Computed values

1. hexagonal Pd5Ba (space group P6/mmm): r2SCAN CIE L* 79, CIELAB red-green coordinate a* 4, b* value 0.00, C* 4